Simulation summary

PBEsol on HSE06 geometries predicts that Sr on Hf's site next to interstitial Cu in monoclinic HfO2 [P21/c] (charge +2, spin 1/2, about C1 symmetry, nucleus: Cu with 4 O at 1.81 to 1.83 Å and 2 Hf at 2.58 to 2.59 Å, part of the defect, 3.7 Å from the atom with the most spin) has a net spin on the atom (in its Voronoi cell) of 0.000 electrons.
DD-r²SCAN predicts that As on Si's site next to Hf on Si's site in alpha-quartz SiO2 [P3221] (in its lowest form at each charge) (remark: not checked against measurements) has a lowest principal value of the elastic dipole (positive if it expands the crystal) (charge +1, Fermi level at the valence band top) of -2.2 eV, a middle principal value of the elastic dipole (positive if it expands the crystal) (charge +1, Fermi level at the valence band top) of 4.5 eV and a highest principal value of the elastic dipole (positive if it expands the crystal) (charge +1, Fermi level at the valence band top) of 9.7 eV.